Computed values

DFT (PBEsol) run on rutile TiO2 with 1 P for Ti and 1 N for O in 8 formula units, lowest arrangement found, stress-free, space group P1, the ideal rutile cell's axes a ≤ b (remark: not checked against measurements) finished: a-axis lattice constant = 4.593 angstrom, lattice constant b = 4.673 angstrom, c-axis length = 2.923 angstrom, V per formula unit = 31.34 Å3, largest absolute difference between a cell angle and 90° = 1.8 deg
DFT (PBEsol) run on wurtzite AlN with hafnium substituted on 6.25% of cation sites and a compensating cation-vacancy concentration of 2.08% of cation sites, (0001) growth plane, -2% biaxial strain, disorder represented by a single quasi-random Al44Hf3N48 supercell (remark: not checked against measurements) finished: a-axis lattice constant = 3.084 angstrom, unit-cell parameter c = 5.070 angstrom